Simulation summary

tetragonal MgAl2Se4 (space group I-42m, #121), point defect Sb_Se, 1 in every 20 substituted by r2SCAN meta-GGA -> substitution energy 2.55 eV